With r²SCAN, we obtain for an In atom (bonded to 5 O; 3.81 Å from the defect) at an O vacancy holding two H (charge 0; as two H on metals; the missing O was bonded to 3 In and 1 Zn; nearest metals In at 2.1 Å, In at 2.2 Å, Zn at 2.3 Å, In at 3.1 Å and In at 3.2 Å) in amorphous In-Ga-Zn oxide (In:Ga:Zn = 10:1:1) (remark: such values missed their lab check, which had only other elements; a learned potential made the glass) a ¹¹⁵In quadrupolar coupling constant C_Q of -136 MHz and a quadrupolar asymmetry parameter η_Q of 0.59.

With r²SCAN with semicore states, we obtain for an In atom (bonded to 6 O at 2.09 to 2.63 Å) in a-InGaZnO4 (cooling rate 3 K/ps) (quenched sample no. 8, free of defects) (remark: such values missed their lab check, which had only other elements; a learned potential made the glass) a ¹¹⁵In quadrupolar coupling constant C_Q of -268 MHz.

With r²SCAN, we obtain for an In atom (bonded to 6 O; to 5 O without the defect; 3.98 Å from the defect) at an O vacancy holding one H (charge -1; as H on metal; the missing O was bonded to 3 In; nearest metals In at 2.1 Å, In at 2.4 Å, In at 2.5 Å, In at 3.2 Å and In at 3.6 Å) in a-In2O3 (remark: such values missed their lab check, which had only other elements; a learned potential made the glass; it may ionize in a larger cell; metals trap two of the electrons, and in HSE06 such forms are almost never as stable as charge +1; includes a lasting rearrangement of the glass) a ¹¹⁵In quadrupolar coupling constant C_Q of -298 MHz and a quadrupolar asymmetry parameter η_Q of 0.66.

With HSE06 on r²SCAN geometries, we obtain for an In atom (bonded to 4 O; to 5 O without the defect; 3.74 Å from the defect) at an O vacancy (charge +2; the missing O was bonded to 2 In, 1 Ga and 1 Zn; nearest metals Zn at 2.0 Å, In at 2.3 Å, In at 2.4 Å, Ga at 2.5 Å and Ga at 2.7 Å) in amorphous mixed oxide of indium, gallium and zinc in the atomic proportions 4:2:3 (remark: such values missed their lab check, which had only other elements; a learned potential made the glass) a ¹¹⁵In quadrupolar coupling constant C_Q of 185 MHz.